compound  space group  case  theory  remark  result  experiment
dissociative electron attachment to gas-phase HfCl2(NH2) producing HfCl2⁻ and NH2  -  -  B2GP-PLYP-D3(BJ)//ωB97X-D3(BJ)  not checked against measurements  thermochemical threshold Eth(0 K) 3.22 eV  -
single-layer GaTe with a GaSe-type structure stacked on polar single-layer α-In2Se3  -  1×1 on 1×1 cells, the polar layer strained to fit, the polar layer's dipole towards GaSe-type GaTe, which lies on its fourfold side  HSE06 on r2SCAN+rVV10 geometries  not checked against measurements  calculated energy band gap 1.6 eV  -
cluster of 2 Sn atoms on adsorbate-free Si(100) in the p(2×2) buckled-dimer reconstruction  -  lowest total energy among the structures sampled, no cluster-surface reaction  rev-vdW-DF2  the same calculation in r2SCAN+rVV10 missed its lab check; the program warned about an electronic state  cohesive energy per atom of the adsorbed cluster, including its bonding to the surface, vs. free atoms (positive = bound) 3.53 eV  -
isolated neutral Na–Tl atom pair  -  lowest-lying electronic state obtained  scalar-relativistic r2SCAN  -  energy of the next electron configuration found above the lowest at 0.25 Å separation 0.34 eV; energy of the next electron configuration found above the lowest at 0.3 Å separation 0.32 eV; energy of the next electron configuration found above the lowest at 0.35 Å separation 0.20 eV; energy of the next electron configuration found above the lowest at 0.4 Å separation 0.70 eV; energy of the next electron configuration found above the lowest at 0.45 Å separation 0.01 eV; energy of the next electron configuration found above the lowest at 0.8 Å separation 0.49 eV  -
HfZrO4  Pc  vacancy of O next to a vacancy of Zr, an ordered alloy, in its lowest form at each charge  r2SCAN meta-GGA  not checked against measurements  transition level ε(-2/-3) measured from the VBM 4.17 eV; pressure derivative of the (-2/-3) level position above the valence-band maximum 6 meV/GPa; pressure coefficient of the (-2/-3) transition level relative to the conduction band, as depth below the CBM 7 meV/GPa  -
a free-standing (101) film of 5 cation layers cut from tetragonal (P42/nmc) HfO2  -  indexed on a 3.6 × 3.6 × 5.2 Å cell, at +1.5% biaxial strain, bare  r2SCAN+rVV10  not checked against measurements; it may have no barrier to the lower form; only metastable  layer-averaged cation Bader charge (cation layer 1 from the surface, mean of top and bottom) 2.64 e; layer-averaged cation Bader charge (cation layer 2 from the surface, mean of top and bottom) 2.67 e; layer-averaged cation Bader charge (cation layer 3 from the surface, mean of top and bottom) 2.67 e  -
aqueous HF + SiF3(OS(O)2(OH)) reaction that gives SiF4 + H2SO4  -  non-ionized species at 1 mol·L⁻¹ in pure water, solvent not modeled explicitly  LC-ωPBE-D3(BJ)/SMD//B3LYP-D4  checked against only a few measurements; the continuum hydrates HF too weakly  change in Gibbs energy on reaction at 25 °C -58.8 kJ mol⁻¹  -
a 2-atom Au cluster on bare AlN(10-10)  -  unreacted with the surface  r2SCAN+rVV10  this method missed its lab check  energy of the heaped or upright form less the flat-lying form 0.93 eV  -
Cl_O in amorphous In-Ga-Zn-O (In:Ga:Zn = 2:2:1)  -  in place of an O atom that had two Ga neighbors at 1.83 and 1.87 Å and one In neighbor at 2.19 Å  HSE06 hybrid DFT  a learned potential made the glass; not checked against measurements; one site in one model  transition level ε(+1/-1) measured down from the CBM -0.27 eV  -
ZrCl4/a-Si2N2O (surface groups per nm²: 1.7 NH2, 3.4 OH, 3.4 NH)  -  coverage 0.85 × 10¹⁴ cm⁻², molecular state  r2SCAN+rVV10  one small patch, and a learned potential made the glass; the surface is metastable, as it has a lower form  minimum Zr-N distance between adsorbate Zr and surface N 2.42 Å; closest H···Cl hydrogen-bonding contact, surface O-H as donor 2.28 Å; largest Δd(Zr-Cl) on adsorption 0.130 Å  -
bare Ru(0001)  -  RuO4 adsorbed on a full inhibitor layer of thiophene (bound by thiophene → C4H4S*; 2.5 per nm²), 1.57 nm² cell  optB88-vdW//r2SCAN+rVV10  not checked against measurements  adsorption energy of the intact molecule, negative when bound -2.71 eV  -
H atom transfer from adsorbed SiH2 to the Si-terminated NbSi2(10-12) surface, leaving SiH*  -  -  rev-vdW-DF2  this method missed its lab check  intrinsic activation energy of the surface step, from the adsorbed reactant 0.03 eV  -
SiO2 on Si0.5Ge0.5(001) coherently strained to Si  -  Si dangling bond (backed by two Si and one Ge, a model of the Pb1 centre) near the interface, 1.0 Å into the Si0.5Ge0.5 from interface 1, total charge 0, reaction: Si-H → bare Si + H in a nearby bond  HSE06 hybrid DFT  one path at one site in one model; this method missed its lab check  forward reaction barrier 2.65 eV; barrier height for the reverse reaction 0.67 eV; reaction energy ΔEr (EFS − EIS) 1.98 eV  -
ZrO2  Pca21  Sc on Zr's site  DD-RSH-CAM  less sure for a partly filled d or f shell; this method missed its lab check  transition level ε(+1/-1) measured from the VBM 1.77 eV; transition level ε(+1/-1) measured down from the CBM 4.70 eV  -
ZrSi2  Cmcm  (010) surface, outer planes as cut: Zr/Si/Si/Zr at depths of 0.0/0.8/2.3/3.1 Å, axes: 3.7 × 14.8 × 3.7 Å  optB88-vdW//rev-vdW-DF2  not checked against measurements  vacuum work function 3.7 eV  ZrSi2 (Cmcm): work function = 3.9 eV (approximate mid-value of reported values)
beta-Si3N4  -  oxygen interstitial next to an aluminum dopant on a silicon site, charge -1, atom: O with 1 N at 1.51 Å and 1 Al at 1.88 Å, part of the defect  PBEsol ΔSCF on r2SCAN geometries  such values missed their lab check  O 1s core-level binding energy shift relative to substitutional O on the N site in charge state +1 -3.56 eV  -